Calculated properties

[transition-state theory on ωB97M(2)//PBE0-D3(BJ)] gas-phase reaction Pt(MeCp)Me3 + H2O → PtMe3(OH) + MeCpH (remark: not checked against measurements; the saddle lies below the separated products; a structure keeps a stray imaginary mode; the barrier from the reactants' complex may be much higher): log10(k′/s⁻¹), with k′ the pseudo-first-order rate constant at 100 Pa co-reactant and 200 °C = -11.4, log10(k′/s⁻¹), with k′ the pseudo-first-order rate constant at 100 Pa co-reactant and 300 °C = -7.9, log10(k′/s⁻¹), with k′ the pseudo-first-order rate constant at 100 Pa co-reactant and 400 °C = -6.4
[transition-state theory on ωB97M(2)//PBE0-D3(BJ)] gas-phase reaction ReO3Me + HF → ReO3F + CH4 (remark: not checked against measurements; the barrier from the reactants' complex may be much higher): log10(k′/s⁻¹), with k′ the pseudo-first-order rate constant at 100 Pa co-reactant and 200 °C = -11.8, log10(k′/s⁻¹), with k′ the pseudo-first-order rate constant at 100 Pa co-reactant and 300 °C = -9.2, log10(k′/s⁻¹), with k′ the pseudo-first-order rate constant at 100 Pa co-reactant and 400 °C = -7.5
[transition-state theory on ωB97M(2)//ωB97M-V] gas-phase reaction Hf(MeCp)2Me(OMe) + NH3 → Hf(MeCp)2Me(NH2) + MeOH (remark: not checked against measurements; the barrier from the reactants' complex may be much higher): log10(k′/s⁻¹), with k′ the pseudo-first-order rate constant at 100 Pa co-reactant and 200 °C = -7.4, log10(k′/s⁻¹), with k′ the pseudo-first-order rate constant at 100 Pa co-reactant and 300 °C = -5.9, log10(k′/s⁻¹), with k′ the pseudo-first-order rate constant at 100 Pa co-reactant and 400 °C = -4.8
[transition-state theory on ωB97M(2)//PBE0-D3(BJ)] the gas-phase reaction Ta(OMe)5 + HF → TaF(OMe)4 + MeOH (remark: not checked against measurements; the reactants first form a complex; a lower saddle may have been missed; the barrier from the reactants' complex may be much higher): log10(k′/s⁻¹), with k′ the pseudo-first-order rate constant at 100 Pa co-reactant and 200 °C = 5.9, log10(k′/s⁻¹), with k′ the pseudo-first-order rate constant at 100 Pa co-reactant and 300 °C = 5.3, log10(k′/s⁻¹), with k′ the pseudo-first-order rate constant at 100 Pa co-reactant and 400 °C = 4.8
[transition-state theory on ωB97M-V//PBE0-D3(BJ)] gas-phase reaction Pd(hfac)2 + HF → PdF(hfac) + Hhfac, hfac: hexafluoroacetylacetonato (remark: not checked against measurements; the saddle lies below the separated products; the barrier from the reactants' complex may be much higher): log10(k′/s⁻¹), with k′ the pseudo-first-order rate constant at 100 Pa co-reactant and 200 °C = -7.8, log10(k′/s⁻¹), with k′ the pseudo-first-order rate constant at 100 Pa co-reactant and 300 °C = -4.5, log10(k′/s⁻¹), with k′ the pseudo-first-order rate constant at 100 Pa co-reactant and 400 °C = -2.3
[transition-state theory on ωB97M-V//PBE0-D3(BJ)] gas-phase reaction Hf(MeCp)2Me(OMe) + H2O → Hf(MeCp)2Me(OH) + MeOH (remark: not checked against measurements; the barrier from the reactants' complex may be much higher): log10(k′/s⁻¹), with k′ the pseudo-first-order rate constant at 100 Pa co-reactant and 200 °C = -1.3, log10(k′/s⁻¹), with k′ the pseudo-first-order rate constant at 100 Pa co-reactant and 300 °C = -0.8, log10(k′/s⁻¹), with k′ the pseudo-first-order rate constant at 100 Pa co-reactant and 400 °C = -0.5
[transition-state theory on r2SCAN-D4//PBE0-D3(BJ)] gas-phase reaction TaCl5 + H2S → TaCl4(SH) + HCl (remark: not checked against measurements; the saddle lies below the separated products; the barrier from the reactants' complex may be much higher): log10(k′/s⁻¹), with k′ the pseudo-first-order rate constant at 100 Pa co-reactant and 200 °C = 0.6, log10(k′/s⁻¹), with k′ the pseudo-first-order rate constant at 100 Pa co-reactant and 300 °C = 1.0, log10(k′/s⁻¹), with k′ the pseudo-first-order rate constant at 100 Pa co-reactant and 400 °C = 1.3
[transition-state theory on ωB97M(2)//PBE0-D3(BJ)] gas-phase reaction SiH3(NMe2) + HF → SiH3F + HNMe2 (remark: not checked against measurements; the barrier from the reactants' complex may be much higher): log10(k′/s⁻¹), with k′ the pseudo-first-order rate constant at 100 Pa co-reactant and 200 °C = 1.3, log10(k′/s⁻¹), with k′ the pseudo-first-order rate constant at 100 Pa co-reactant and 300 °C = 1.4, log10(k′/s⁻¹), with k′ the pseudo-first-order rate constant at 100 Pa co-reactant and 400 °C = 1.5
[transition-state theory on ωB97M-V//PBE0-D3(BJ)] gas-phase reaction Ti(OtBu)4 + H2 → TiH(OtBu)3 + tBuOH (remark: not checked against measurements): log10(k′/s⁻¹), with k′ the pseudo-first-order rate constant at 100 Pa co-reactant and 200 °C = -13.4, log10(k′/s⁻¹), with k′ the pseudo-first-order rate constant at 100 Pa co-reactant and 300 °C = -10.5, log10(k′/s⁻¹), with k′ the pseudo-first-order rate constant at 100 Pa co-reactant and 400 °C = -8.4
[transition-state theory on ωB97M-V//PBE0-D3(BJ)] the gas-phase reaction Zr(NEt2)4 + HF → ZrF(NEt2)3 + HNEt2 (remark: not checked against measurements; the reactants first form a complex; the barrier from the reactants' complex may be much higher): log10(k′/s⁻¹), with k′ the pseudo-first-order rate constant at 100 Pa co-reactant and 200 °C = 6.4, log10(k′/s⁻¹), with k′ the pseudo-first-order rate constant at 100 Pa co-reactant and 300 °C = 5.6, log10(k′/s⁻¹), with k′ the pseudo-first-order rate constant at 100 Pa co-reactant and 400 °C = 5.1
[transition-state theory on CCSD(T)//PBE0-D3(BJ)] the gas-phase reaction Pt(MeCp)Me3 + NH3 → Pt(MeCp)Me2(NH2) + CH4 (remark: not checked against measurements; the barrier from the reactants' complex may be much higher): log10(k′/s⁻¹), with k′ the pseudo-first-order rate constant at 100 Pa co-reactant and 200 °C = -20.3, log10(k′/s⁻¹), with k′ the pseudo-first-order rate constant at 100 Pa co-reactant and 300 °C = -16.3, log10(k′/s⁻¹), with k′ the pseudo-first-order rate constant at 100 Pa co-reactant and 400 °C = -13.5
[transition-state theory on ωB97M-V//PBE0-D3(BJ)] the gas-phase reaction WOCl4 + H2 → W(O)HCl3 + HCl (remark: not checked against measurements): log10(k′/s⁻¹), with k′ the pseudo-first-order rate constant at 100 Pa co-reactant and 200 °C = -13.2, log10(k′/s⁻¹), with k′ the pseudo-first-order rate constant at 100 Pa co-reactant and 300 °C = -10.2, log10(k′/s⁻¹), with k′ the pseudo-first-order rate constant at 100 Pa co-reactant and 400 °C = -8.0